{"formula": "Ca2GeO4", "sg": "I4/mmm", "case": "at 16 GPa", "xc": "r2SCAN", "electron band mass [m0]": 0.48}
{"formula": "NiRbCsH₄", "sg": "I4̄m2, tetragonal", "case": "using the CsRbPdH₄ cell parameters", "xc": "mTASK", "electron band mass [m0]": 2.31}